When Pb4Cd2O4BrCl3 [P1, triclinic] (+0.75% biaxial strain in the (010) plane) is calculated with rVV10, the volume is 22.7 Å³/atom.